Computed values

With r²SCAN, we obtain for the Al-Ti pair (Al on Cu's site and Ti on Cu's site) in Cu (space group Fm-3m) (108-site supercell, 4.41 Å apart, on lattice sites 4.37 Å apart, sharing 2 host neighbours) (remark: this method missed its lab check on indium's pairs in Cu and Ag) a binding energy (positive if they attract) of 0.004 eV.